Simulation summary

L12 Pt3Ag (space group Pm-3m) by r²SCAN+rVV10 => density ρ 18.67 g/cc, atomisation energy per atom 5.38 eV/atom, DOS at EF 0.79 per eV per atom
chalcopyrite SnBeAs2 by r2SCAN meta-GGA => density ρ 5.17 g/cc, decomposition energy (negative if stable) -73 meV/atom, atomisation energy per atom 3.43 eV/atom